compound & space group & system & functional & remark & result \\
\hline
ScGaN2 & Pmc21 & (010) surface, 11.8 Å film & PBEsol & - & calculated direct band gap 1.853 eV \\
tetragonal ordered Al0.5In0.5N & P-4m2 & - & MACE-MPA-0 (machine-learned potential) & - & bulk modulus K 156 GPa \\
trigonal Al6As5Sb & P3m1 & tellurium-on-arsenic substitution (site 2 of 5), site fraction 1/20 & PBE+D3(BJ) & doubtful: it includes the strain energy of another functional's geometry & substitution energy 1.12 eV \\
trigonal ordered PtSe1.5Te0.5 & P3m1 & iodine-on-selenium substitution (site 2 of 3), with 8.33% iodine & r2SCAN+D3(BJ) & - & density of states N(E) averaged over approximately E_F ± 0.4 eV 0.362 states/eV per atom \\
trigonal ordered GaP0.5As0.5 & P3m1 & (11-20) surface, film 7.8 angstroms in thickness & PBE+D3(BJ) & - & electron affinity (EA) 3.81 eV \\
monoclinic GaAl5Sb6 & Pm & neutral aluminum-on-antimony antisite defect (site 6 of 6), 24-site supercell & PBE+D3(BJ) & - & calculated electronic gap between occupied and empty levels 0.000 eV \\
monoclinic HfZr2Si3N8 & Pm & - & PBEsol & - & average electron effective mass 1.10 m₀ \\
monoclinic ordered Sn0.25Si0.75O2 & P2 & - & PBEsol & - & orientationally averaged electronic relative permittivity ε_r,∞ 3.832; directionally averaged long-wavelength refractive index 1.957 \\